Simulation summary

PBEsol run on LiSbSe₂, freestanding sheet, -1% biaxial strain in its plane (remark: doubtful) finished: work function φ = 4.49 eV
PBE run on HfTeSe₂, freestanding sheet finished: work function φ = 4.86 eV